First-principles data

DFT-HSE06 run on TaPd (P4/nmm), +3% isotropic strain within the (001) plane finished: calculated band gap = 0.00 eV
DFT-HSE06 run on Ag2GaBSe4 (I-4) finished: calculated band gap = 1.94 eV
DFT-PBEsol run on HfNbIr4Zn2 (P4/mmm) finished: calculated band gap = 0.00 eV
DFT-HSE06 run on BiSbGeO5 (Cm) finished: calculated band gap = 3.55 eV
r²SCAN0 run on SnSi2 (P3m1), +1.2% biaxial strain in the (0001) plane finished: calculated band gap = 1.39 eV
HSE06+D3(BJ) run on ordered SnS0.25Se1.75 (P3m1) finished: calculated band gap = 1.31 eV
DD-r²SCANH run on zincblende cadmium monosulfide finished: calculated band gap = 2.61 eV; vs lab value: band gap 2.53 eV (zincblende, 300 K, direct)
HISS run on scheelite-type zirconium(IV) silicate finished: calculated band gap = 6.94 eV; vs lab value: ZrSiO4 (amorphous): band gap 6.0 eV